Simulation summary

According to HSE12, TiNbZn₂ (P4/mmm) (uniaxial strain ∥ [100]: +1%) has a lowest q = 0 optical phonon frequency ν_opt (minus sign if imaginary) of 162.8 cm-1.